First-principles data

## RbVOF₄ (Pnma)
r2SCAN results
net magnetic moment μ: 0.00 μB/atom

## fcc iron
r2SCAN results
remark: not the ground state
net magnetic moment μ: 2.83 μB/atom
expt.: Fe (fcc, Fm-3m): saturation moment per atom = 2.5 μB (film, metastable fcc, epitaxial, high-spin, lattice constant 3.65 A)

## CoNiC₂ (P4/mmm)
r2SCAN results
net magnetic moment μ: 0.29 μB/atom

## Co₃Ag (Pmmm)
PBEsol results
net magnetic moment μ: 1.24 μB/atom

## MnFe₂ (Cmmm), (001)-plane biaxial strain: +1.5%
LDA results
net magnetic moment μ: 1.68 μB/atom

## inverse spinel copper cobaltite (Imma)
r2SCAN results
net magnetic moment μ: 0.71 μB/atom

## chromium tantalate (CrTaO₄) (Cmmm), in the CrVO₄ lattice
PBEsol results
net magnetic moment μ: 0.48 μB/atom

## Cu5Co3 (P-6m2), at 12 GPa
r2SCAN results
net magnetic moment μ: 0.67 μB/atom